Calculated properties

Na4BaSb2 (R-3m)
functional: r²SCAN+rVV10 shifted to the HSE06 gap
n(0): 2.87
ε$_{∞}$: 8.26
index of refraction at 589 nm: 4.34
zero-frequency electronic birefringence Δn(0): 0.051
birefringence (λ = 589 nm): 0.069
direct optical absorption onset E$_{onset}$ at 1 μm⁻¹: 1.49 eV

CaNb$_{2}$F$_{12}$ (C2)
functional: r²SCAN+rVV10
46 component of the elastic stiffness tensor in Voigt notation: -3.7 GPa

FePd$_{8}$Ga$_{2}$ (C2/m)
functional: r²SCAN
net magnetization: 0.36 Bohr magnetons per atom

maricite-type sodium manganese orthophosphate
functional: r²SCAN+U
splitting between the top valence band and the next same-spin band: 0.03 eV

RaBeSiO4 (Cm)
functional: r²SCAN
EFG V$_{zz}$ (Ra): 11.1 ×10²¹ V/m²
Ra-site field-gradient asymmetry parameter: 0.40
EFG V$_{zz}$ (Be): 0.024 ×10²¹ V/m²
Be-site field-gradient asymmetry parameter: 0.65
Be quadrupolar coupling constant C$_{Q}$ (absolute value): 0.031 MHz
maximum beryllium nuclear quadrupole resonance (NQR) frequency: 0.016 MHz

Fr$_{3}$Mn$_{2}$Cl$_{7}$ (I4/mmm)
functional: r²SCAN+U+rVV10 shifted to the HSE06 gap
n(0): 1.76
ε$_{∞}$: 3.11
index of refraction at 589 nm: 1.79
zero-frequency electronic birefringence Δn(0): 0.000
birefringence (λ = 589 nm): 0.000
Abbe coefficient: 41

K4Ba3PaO8 (C2/m)
functional: HSE06
theoretical bandgap energy: 1.25 eV

CaZrV$_{2}$O$_{8}$ (I$\bar{4}$m2)
functional: r²SCAN
incompressibility: 147 GPa

NaAu2PSe4 (I222)
functional: r²SCAN + spin-orbit coupling
magnitude of the valence-band spin splitting: 25 meV
linear spin-splitting coefficient for holes: 0.21 eV Å
magnitude of the conduction-band spin splitting: 35 meV
conduction-band spin-splitting constant α: 0.22 eV Å

C$_{15}$H$_{11}$ClLiN$_{3}$O$_{4}$ (P$\bar{1}$)
functional: r²SCAN+rVV10
cell volume per atom: 9.9 Å³ per atom

Ba$_{3}$MgPt$_{2}$O$_{9}$ (P6$_{3}$/mmc)
functional: r²SCAN
barium 5d density of states at the Fermi energy per eV per barium atom: 0.064
platinum 5d density of states at the Fermi energy per eV per platinum atom: 0.98
oxygen 2p density of states at the Fermi energy per eV per oxygen atom: 0.42

CuSnSbO$_{6}$ (P4$_{2}$nm)
functional: r²SCAN
B/G: 2.01
longitudinal sound velocity v$_{L}$: 7.07 km/s
shear sound velocity: 3.87 km/s
v$_{m}$: 4.31 km/s
T$_{Debye}$: 574 K
minimum lattice thermal conductivity: 1.6 W/mK